Computed values

HSEsol run on tungsten rhenium sulfide (WReS₄) in Pmmn, nanosheet, thickness 1 layer finished: near-Fermi-level density of states (DOS, window half-width ≈ 0.2 eV) = 0.396 states/eV per atom
r²SCAN run on Ta-W compound Ta₁₁W in Cmmm, (010) surface, 6.9-Å-thick slab finished: ⟨d_NN⟩ = 2.775 Å, distance between the top and bottom atomic planes of the slab = 4.602 Å, shortest interatomic distance d_min = 2.740 Å
r²SCAN run on W-Rh compound WRh₃ in P6₃/mmc, Pb_W, site fraction 1/6 finished: near-Fermi-level density of states (DOS, window half-width ≈ 0.4 eV) = 0.698 states/eV per atom
MACE-MPA-0 (machine-learned potential) run on Co-Pt-Ni compound CoPtNi₂ in I-4m2 finished: compression modulus = 224 GPa